Computed values

## zirconium molybdenum nitride ZrMoN (space group P4/nmm, tetragonal)
OFR2 results
mass per unit volume: 8.36 g/cm³
density of states at the Fermi energy: 0.41 per eV per atom